Calculations on SrAg2GeS4 (I222, No. 23) with r2SCAN+rVV10 yield a density of 4.72 g/cm³, an energy above competing phases of -24 meV/atom and a cohesive energy of 3.96 eV/atom. Experimentally, SrAg2GeS4 (tetragonal, I-42m) has a density of 4.688 g/cm³ (calculated from X-ray cell).
Calculations on Y4GeTe4 (C2/m, No. 12) with r2SCANh yield a volume of 32 Å³ per atom.
Calculations on a V_O^× center in NaPrO2 (I4_1/amd, No. 141) with r2SCAN meta-GGA (remark: 4f moments left out) yield a change of the net moment by a vacancy of 0.00 μB.
With HSE06 hybrid DFT, we obtain for CuIn2AsTe2 (I-4m2) a volume of 30 Å³ per atom.